Computed values

scalar-relativistic LDA predicts that the isolated neutral Rb–Xe diatomic system (lowest electronic state found, relative to the separate atoms) (remark: not checked against measurements) has an interaction energy (0.7 Å apart) of 997.9 eV, an interaction energy (0.8 Å apart) of 609.3 eV, an interaction energy (0.9 Å apart) of 390.8 eV, an interaction energy (1 Å apart) of 263.1 eV, an interaction energy (1.1 Å apart) of 183.2 eV and an interaction energy (1.2 Å apart) of 129.5 eV.
dielectric-dependent range-separated hybrid r2SCAN predicts that Co on W's site in free-standing monolayer 2H-WS2 has a most stable charge with Fermi level in mid gap of 0.00 e, a highest stable charge of 1 e and a lowest stable charge of -2 e.
r2SCAN+rVV10 predicts that polar orthorhombic HfO2 (space group 29) with cation-site Y at 12.5% and compensating O vacancies on 3.12% of the O sublattice ((111) film at +2% biaxial strain, one quasi-random Hf28Y4O62 cell, single domain, axis 1 the long one and 3 along the polarization as counted from fluorite) (remark: not checked against measurements) has a piezoelectric constant e31 of -1.04 C/m², a piezoelectric constant e32 of -1.40 C/m², a piezoelectric constant e15 of -0.02 C/m² and a piezoelectric constant e24 of 1.08 C/m².
RPBE//rev-vdW-DF2 gives dissociation of adsorbed cyclo[CCCH2CHCHCCHCH] into cyclo[CCCHCHCCHCHCH]* and H* on Rh(111) an activation barrier from the adsorbed reactant of 0.75 eV.
r2SCAN-D4//PBE0-D3(BJ) gives the gas-phase reaction Ru(hfac)2 → Ru(hfac) + hfac (hfac: hexafluoroacetylacetonato) (remark: not checked against measurements; a ground state's spin is unsure) a bond dissociation enthalpy at 298 K of 465.4 kJ/mol.
r²SCAN predicts that an O vacancy (charge +1) in InGaZnO4 in a low-density amorphous state at 5.53 g/cm³ (remark: not checked against measurements; a learned potential made the glass; such forms are almost never the stable ones; some sites may ionize in a larger cell) has a standard deviation of the whole ESR pattern from In, Ga and H hyperfine splittings (mean over 29 sites) of 192.1 mT, a standard deviation of the whole ESR pattern from In, Ga and H hyperfine splittings (lowest of 29 sites) of 11.5 mT, a standard deviation of the whole ESR pattern from In, Ga and H hyperfine splittings (highest of 29 sites) of 532.5 mT and a scatter (1σ) of the standard deviation of the whole ESR pattern from In, Ga and H hyperfine splittings (over 29 sites) of 147.8 mT.
PBE0-D3(BJ)/SMD//B3LYP-D4 gives aqueous-phase OH⁻-induced scission of the silicon–oxygen bond in SiF3-OPO(OH)2 (a cluster representing phosphorus-doped silica glass) (3 further explicit waters, etchant at 1 mol/L, associative path) (remark: this method missed its lab check) a Gibbs energy barrier at 25 °C (largest rise from the reactants or any minimum reached first) of 25.7 kJ/mol and a log10 of the Eyring rate per bond in s⁻¹ (25 °C, 1 mol/L of etchant) of 8.3.
PBE0-D3(BJ)/SMD//B3LYP-D4 predicts that aqueous-phase scission of the gallium–oxygen bond in Ga(OH)2(H2O)-OGa(OH)2(H2O) (a molecular model for Ga2O3) by NH3 (3 further explicit waters, etchant at 1 mol/L, a path on which the metal first binds the new group) (remark: this method missed its lab check; the metal has fewer neighbors than in many solids, so may react far more easily than its film; the metal may hold too few waters; ωB97M-V's barriers on metals are below measured ones; forms with a further bridge, which can be much lower, were left out) has a Gibbs energy barrier at 25 °C (largest rise from the reactants or any minimum reached first) of 42.4 kJ/mol and a log10 of the Eyring rate per bond in s⁻¹ (25 °C, 1 mol/L of etchant) of 5.4.
RPBE predicts that H2O2 on an otherwise clean Cu(111) surface (coverage 1.14 per nm², intact) (remark: the same calculation in r2SCAN+rVV10 missed its lab check; at best metastable, as a reacted form is lower in r2SCAN+rVV10) has an adsorption energy (negative if bound) of -0.04 eV.
harmonic transition-state theory on r2SCAN+rVV10//rev-vdW-DF2 predicts that loss of one H atom from adsorbed MoO(OH)Br2 to the surface, forming MoO2Br2* and H*, on Si-terminated Mo3Si(110) (remark: the same calculation in rev-vdW-DF2 missed its lab check on barriers) has a log10 of the forward rate constant in s⁻¹ (200 °C) of 1.2, a log10 of the forward rate constant in s⁻¹ (300 °C) of 3.3, a log10 of the forward rate constant in s⁻¹ (400 °C) of 4.8 and a log10 of the backward rate constant in s⁻¹ (300 °C, per site at unit coverages) of 2.6.
ωB97M-V//ωB97X-D3(BJ) predicts that gaseous TaI⁻ (anion of: tantalum monoiodide) has a ground-state spin multiplicity of 4.
RPBE//rev-vdW-DF2 predicts that the reaction Ti(CH3CH(CH3)O)4(NH2)* + H* → Ti(CH3CH(CH3)O)3(NH2)* + CH3CH(CH3)OH* on N/Ti-terminated TiN(100) (remark: the saddle is only one stage's, and another may be higher; the barrier may be too low, as DFT didn't follow the whole path; DFT didn't follow the whole path) has an activation barrier from the separately adsorbed reactants of 1.03 eV.
ωB97X-D3(BJ) gives gaseous PtH(SiHCl2)Cl2(CO)2 a dipole moment of 4.93 D.
optB88-vdW//r2SCAN+rVV10 predicts that the reaction O-H* + MoO2Cl2 → O-MoO2Cl* + HCl at a full inhibitor layer of hexamethyldisilazane (bound by SiMe3(NHSiMe3) + H* → SiC3H9* + SiC3H11N; 2.7 per nm²) on a-Al2O3 slab with 7.2 surface OH per nm² (1.11 nm² cell) (remark: not checked against measurements; one patch of a glass that a learned potential made; the slab has a lower form) has a reaction energy (from the separated reactants to the separated products) of 0.20 eV.
r2SCAN+rVV10 gives the reaction MoCl5 → MoCl4* + Cl* at a full inhibitor layer of ethanol (bound by EtOH + OH* → C2H5O* + H2O; 4.7 per nm²), less one molecule per cell, on a-Ta2O5 slab with 4.7 surface OH per nm² (1.27 nm² cell) (remark: not checked against measurements; from a constrained structure, not a true saddle; one patch of a glass that a learned potential made; the slab has a lower form) a transition-state energy (relative to the separated reactants) of -0.01 eV and an activation barrier (from the adsorbed state) of 1.17 eV.
ωB97M-V/SMD//B3LYP-D4 gives the first transition state in the aqueous cleavage of the Si-H bond of Si(AsH2)(SiH3)(OH)-H (a cluster model of silicon with arsenic) by water (3 further explicit waters, in pure water, associative path; at this point: Si-O forms and 2 H transfers) a Si-H Wiberg bond order (bond to the leaving group) of 0.76, an intrinsic atomic orbital charge on the central Si of 0.92 e, an intrinsic atomic orbital charge on the leaving H of -0.29 e and a Si-O Wiberg bond order (forming bond) of 0.47.